Formula	System	Method	Remark	Result
Rh(Me-amd)(CO)2 adsorbed on Si-terminated MnP-type RhSi(011) (axes b < a < c)	Me-amd: N,N'-dimethylacetamidinate	optB88-vdW//rev-vdW-DF2	the same calculation in rev-vdW-DF2 missed its lab check; some starts fell apart, so it may be short-lived	surface binding energy of the adsorbate, E_b (negative if bound) -3.61 eV; formation energy relative to Rh(s), CH4(g), NH3(g), H2O(g) and H2(g) 5.24 eV
aniline adsorbed on bare α-quartz SiO2(0001), closed by siloxane bridges	coverage 0.70 per nm², intact	rev-vdW-DF2//r²SCAN+rVV10	not checked against measurements	adsorption energy, negative when adsorption is favourable -0.46 eV
HfCp(NMe2)3 adsorbed on bare Si(100), with buckled dimers (p(2×2))	coverage 0.85 per nm², intact	ωB97M-V//r²SCAN+rVV10	the same calculation in r2SCAN+rVV10 missed its lab check; partly dissociated, with a bond stretched by over 18%	adsorption energy, negative when adsorption is favourable -3.73 eV
SiMe3F adsorbed on bare NiSi(010), in the setting Pnma, whose b is the shortest axis	coverage 0.89 per nm², intact	r²SCAN+rVV10	not checked against measurements; the thin slab distorts; the surface is metastable, as it has a lower form; at best metastable, as a reacted form is lower in r2SCAN+rVV10	adsorption energy, negative when adsorption is favourable -0.55 eV